Calculations on BaCuO2 (barium cuprate) (P4/mmm) with HSE06 yield an average DOS within approximately ±0.4 eV of the Fermi level of 0.146 states/eV per atom.
Calculations on a (1 0 1) slab of Y5Ag (P4/mmm) (slab thickness = 13.6 Å) with PBEsol yield a workfunction of 3.06 eV.
With HSE06, we obtain for a (1 1 0) slab of IrCoPtAl (P4mm) (slab thickness = 5.9 Å) an average DOS within approximately ±0.2 eV of the Fermi level of 0.278 states/eV per atom, a spin polarization ratio near the Fermi energy of -3.27 % and a maximum site-projected spin moment of 2.539 μ_B.
Calculations on the (110) surface of Hf2Nb2Zn (I4/mmm) (7.0 Å film) with vdW-DF2 yield an average DOS within approximately ±0.2 eV of the Fermi level of 1.159 states/eV per atom.
With LDA, we obtain for a (11-20) slab of InAl3P2Sb2 (P3m1) (slab thickness = 10.4 Å) (remark: doubtful: it includes the strain energy of another functional's geometry) a surface energy per unit area of 0.63 J m-2.
With r2SCAN+SOC, we obtain for a (0 0 1) slab of RbCuTe3 (C2/c) (slab thickness = 7.7 Å) an electron affinity (EA) of 4.56 eV.
Calculations on the Au_Cu defect in AgCuF6 (R-3) (substitution level 1/4) with M11 (remark: doubtful) yield a computed maximum gap around the Fermi energy of 2.167 eV and a computed energy gap between occupied and unoccupied states of 0.000 eV.
With rSCAN, we obtain for the Br_Te defect (3-fold site) in Sb4Te3 (R-3m) (substitution level 1/12) a computed energy gap between occupied and unoccupied states of 0.000 eV.
Calculations on the Sb_Cu defect (site 1 of 2) in kesterite-type copper zinc tin selenide (substitution level 1/8) with r2SCAN yield a cell length a of 5.795 Å, a unit-cell parameter c of 11.59 Å, an average of the 4 shortest interatomic distances from the doping site of 2.782 Å and a relative variation of the volume per atom of 5.272 %.
With HSE06, we obtain for EuTiO3Cl (C2/m) (remark: doubtful: it includes the strain energy of another functional's geometry) an E_f of -3.00 eV atom⁻¹.
With LDA, we obtain for the Li_i^0 defect in KNaTeBr6 (P312) (27-atom supercell, referenced to the pure elements) (remark: doubtful: it includes the strain energy of another functional's geometry) a formation energy of -1.59 eV.
Calculations on the (110) surface of YbPdBi (F-43m) (11.7 Å film) with HSE06 (remark: doubtful: it includes the strain energy of another functional's geometry) yield a surface energy per unit area of 0.73 J m-2.
With PBEsol, we obtain for La substituting for Sr in Sr2Zn4AlSn3 (P-4m2) (1 in 8) a substitution energy E_sub of -0.38 eV.
With HSE06, we obtain for the Rh_Pb defect in B1 lead sulphide (substitution level 1/16) (remark: doubtful) a total spin moment per cell of 1 μ_B and a maximum site-projected spin moment of 0.537 μ_B.
With r2SCAN, we obtain for Sc4AgAuHgAl (C2/m) a crystal density of 7.342 g cm⁻³, a mean NN distance of 2.876 Å, a cell length a of 16.27 Å, a length of lattice vector b of 4.826 Å, a unit-cell parameter c of 8.336 Å and a lattice parameter β (conventional cell) of 100.0 degrees.
Calculations on the Pd_Sb defect in chalcostibite copper antimony disulphide (substitution level 1/8) with r2SCAN yield a cell length a of 6.097 Å, a length of lattice vector b of 3.744 Å, a unit-cell parameter c of 14.28 Å, an average of the 3 shortest interatomic distances from the doping site of 2.433 Å and a relative variation of the volume per atom of -2.979 %.
Calculations on Sr2Cu4AlGe3 (C222) with r2SCAN yield an average DOS within approximately ±0.4 eV of the Fermi level of 0.398 states/eV per atom.
With PBEsol, we obtain for a (1 1 0) slab of VHfTaC3 (I4mm) (slab thickness = 4.4 Å) a surface energy per unit area of 1.83 J m-2.
Calculations on the S_N defect (site 3 of 3) in Mg2GaPN4 (Pmn21) (substitution level 1/16) with HSE06 (remark: doubtful: it includes the strain energy of another functional's geometry) yield a substitution energy E_sub of 2.72 eV.
Calculations on the Rb_Ba defect (7-fold site) in orthorhombic dibarium silicate (substitution level 1/8) with HSE06 (remark: doubtful: it includes the strain energy of another functional's geometry) yield a substitution energy E_sub of 5.49 eV.
Calculations on a (10-10) slab of NiPbF6 (R-3) (slab thickness = 4.5 Å) with HISS yield a magnetic moment per atom of 0.25 μ_B/atom.
With r2SCAN+SOC, we obtain for the Pb_Sn defect (site 1 of 2) in La8Sn5P (I-4) (substitution level 1/10) a substitution energy E_sub of 0.13 eV.
Calculations on a (0 0 1) slab of Y4Ge2N (I4/mmm) (slab thickness = 15.1 Å) with optB88-vdW yield an average DOS within approximately ±0.2 eV of the Fermi level of 0.640 states/eV per atom.
With PBEsol, we obtain for TiPd2In (Fm-3m) (remark: without LO-TO splitting) a top zone-centre optical mode of 186 1/cm.
With SevenNet-0 (machine-learned potential), we obtain for MgTi4InN2 (P-6m2) (remark: without LO-TO splitting) a top zone-centre optical mode of 480 1/cm.
With r2SCAN, we obtain for the Au_Al^0 defect in Hf3Au2Al (Fd-3m) (24-atom supercell) a computed energy gap between occupied and unoccupied states of 0.000 eV.
Calculations on the Sb_Se defect in HfSeTe (I-4m2) (substitution level 1/8) with HSE06 yield a computed energy gap between occupied and unoccupied states of 0.000 eV.
Calculations on Sr3HfAl2O9 (P-3m1) with PBEsol yield an average DOS within approximately ±0.4 eV of the Fermi level of 0.583 states/eV per atom, a shear modulus (VRH average) of 89.28 GPa, a Hill-averaged Young's modulus of 225.9 GPa, an elastic stiffness coefficient c11 of 278.8 GPa, an elastic stiffness coefficient c12 of 101.0 GPa and an elastic stiffness coefficient c13 of 104.0 GPa.
With HSEsol, we obtain for a two-dimensional crystal of IrNiSe4 (C2/m) (1 layer thick) an average DOS within approximately ±0.2 eV of the Fermi level of 0.234 states/eV per atom.
With PBEsol, we obtain for Hf3Ru4Al (Pmmm) a bulk modulus B of 215 GPa.
With PBEsol, we obtain for a (10-10) thin film of Y4PdZn2Al (~7 Å slab cut parallel to the {211} planes of the cubic parent structure) an average DOS within approximately ±0.2 eV of the Fermi level of 0.915 states/eV per atom.
Calculations on the Au_Ru defect in YRuP (P-62m) (substitution level 1/9) with mBEEF (remark: doubtful: it includes the strain energy of another functional's geometry) yield a substitution energy E_sub of 0.49 eV.